{"formula": "an O vacancy near the interface of amorphous HfO2 on amorphous Al2O3", "case": "0.1 Å into the amorphous Al2O3 from interface 1, at a site bonded to 1 Al + 2 Hf", "xc": "HSE06", "remark": "one site in one model; a metastable level; the glass itself may hold the carrier; this method missed its lab check", "(0/-1) charge transition level above the VBM of amorphous HfO2 [eV]": 4.88, "EC − Et (0/-1, a-HfO2) [eV]": 0.67, "(0/-1) charge transition level above the VBM of amorphous Al2O3 [eV]": 5.03, "EC − Et (0/-1, a-Al2O3) [eV]": 0.40}
{"formula": "O vacancy with 2 added H atoms near the amorphous HfO2/amorphous SiO2 interface", "case": "at a depth of 2.0 Å in amorphous HfO2 from interface 1", "xc": "HSE06", "remark": "one site in one model; a metastable level; the passivant doesn't stay bonded at the defect; the defect moves or rebonds away from this site; an unsure charge correction; this method missed its lab check", "(+4/+3) charge transition level above the VBM of amorphous HfO2 [eV]": 4.38, "(+3/+2) charge transition level above the VBM of amorphous HfO2 [eV]": 0.75}